Simulation summary

C2 Ge1 W4 Zn1 [P-6m2] | PET-OMAD-S (machine-learned potential) (remark: without LO-TO splitting) | top zone-centre optical mode: 654 cm⁻¹
Be1 Cd2 Te4 Zn1 [R3m], biaxially strained by +2% in the (0001) plane | hybrid DFT (HSE06) (remark: without LO-TO splitting) | top zone-centre optical mode: 471 cm⁻¹
Al1 Cu2 Ti1 [Fm-3m], +3% strain along [110], no Poisson relaxation | HISS (remark: without LO-TO splitting) | top zone-centre optical mode: 296 cm⁻¹
Al2 Cu1 Ni1 [R3m] | hybrid DFT (HSE06) (remark: without LO-TO splitting) | top zone-centre optical mode: 355 cm⁻¹
As1 Mn1 Ru2 [Fm-3m] | DFT (r2SCAN) (remark: without LO-TO splitting) | top zone-centre optical mode: 260 cm⁻¹
Hf2Si (dihafnium silicide) [I4/mcm], biaxially strained by +2.4% in the (001) plane | DFT-PBEsol (remark: without LO-TO splitting) | top zone-centre optical mode: 359 cm⁻¹
Mo3 S4 Se1 Te1 [Cm], under 2 GPa | rVV10 (remark: without LO-TO splitting) | top zone-centre optical mode: 418 cm⁻¹
Au1 K4 P2 Rb1 [R-3m] | DFT-PBEsol (remark: without LO-TO splitting) | top zone-centre optical mode: 308 cm⁻¹
ScBiO3 [Cc], -1.5% biaxial strain in the (100) plane | DFT-PBEsol (remark: without LO-TO splitting) | top zone-centre optical mode: 669 cm⁻¹
Hf3NbCN3 [Pmm2] | PET-OMAD-S (machine-learned potential) (remark: without LO-TO splitting) | top zone-centre optical mode: 643 cm⁻¹
C2 Si1 Ti1 [P-4m2] | DFT (LDA) (remark: without LO-TO splitting) | top zone-centre optical mode: 775 cm⁻¹
B2 Ga3 P3 Sb2 [R3m], biaxially strained by +1% in the (0001) plane | DFT (r2SCAN) (remark: without LO-TO splitting) | top zone-centre optical mode: 675 cm⁻¹
F5 Ga1 In2 [I4mm], +2% strain applied along the [110] axis | rVV10 (remark: without LO-TO splitting) | top zone-centre optical mode: 557 cm⁻¹
In1 Zn2 [C2/m] | hybrid DFT (HSE06) (remark: without LO-TO splitting) | top zone-centre optical mode: 133 cm⁻¹
Mg2 Ni1 Zn1 [Fm-3m] | DFT (LDA) (remark: without LO-TO splitting) | top zone-centre optical mode: 297 cm⁻¹
Cd2 S4 Se1 Zn3 [I-4m2] | PBE0 (remark: without LO-TO splitting) | top zone-centre optical mode: 320 cm⁻¹
Ba3 O1 Si1 [Imma], under 1.5 GPa | DFT (r2SCAN) (remark: without LO-TO splitting) | top zone-centre optical mode: 326 cm⁻¹
Cu1 Nb1 Ni2 [P4/mmm] | hybrid DFT (HSE06) (remark: without LO-TO splitting) | top zone-centre optical mode: 229 cm⁻¹
Cu2 In3 [P-3m1], lattice fixed to that of Ni2In3 | DFT (r2SCAN) (remark: without LO-TO splitting) | top zone-centre optical mode: 211 cm⁻¹
TaNbSi [Fmmm] | hybrid DFT (HSE06) (remark: without LO-TO splitting) | top zone-centre optical mode: 432 cm⁻¹
Cu5 Sn1 [R32] | DFT (r2SCAN) (remark: without LO-TO splitting) | top zone-centre optical mode: 232 cm⁻¹
Cu1 Hf1 In1 Se3 [Cmcm] | DFT-PBEsol (remark: without LO-TO splitting) | top zone-centre optical mode: 215 cm⁻¹
Pt2 Rh1 Zn4 [I4/mmm] | PET-OMat-S (machine-learned potential) (remark: doubtful: it relaxed to a cell whose proportions differ from the given one's by over 8%; without LO-TO splitting) | top zone-centre optical mode: 239 cm⁻¹
Cu2GeTe3 [Imm2] | PET-OMat-S (machine-learned potential) (remark: without LO-TO splitting) | top zone-centre optical mode: 208 cm⁻¹
Si7 Sn1 [I-42m] | DFT (r2SCAN) (remark: without LO-TO splitting) | top zone-centre optical mode: 506 cm⁻¹
Cr1 Cu2 S4 [P-42m], biaxially strained by -2% in the (001) plane | DFT (LDA) (remark: without LO-TO splitting) | top zone-centre optical mode: 501 cm⁻¹
Be1 Cd1 S4 Zn2 [R3m], biaxially strained by -3% in the (0001) plane | DFT-PBEsol (remark: without LO-TO splitting) | top zone-centre optical mode: 606 cm⁻¹
Ca2La4Mn2ON [I4/mmm] | hybrid DFT (HSE06) (remark: without LO-TO splitting) | top zone-centre optical mode: 337 cm⁻¹
Cd4 Pb1 S3 Te2 [R3m] | DFT (r2SCAN) (remark: without LO-TO splitting) | top zone-centre optical mode: 286 cm⁻¹
Hf1 N2 O4 Y2 Zr1 [C2], lattice fixed to that of La2HfZrN2O4 | DFT (r2SCAN) (remark: without LO-TO splitting) | top zone-centre optical mode: 772 cm⁻¹
IrPt3Rh4 [R-3m], at 1.5 GPa | PET-OMat-S (machine-learned potential) (remark: without LO-TO splitting) | top zone-centre optical mode: 224 cm⁻¹
Ge2 Si5 Sn1 [Pmm2], under biaxial strain of -3.6% in the (100) plane, other dimensions fixed | DFT-PBEsol (remark: without LO-TO splitting) | top zone-centre optical mode: 507 cm⁻¹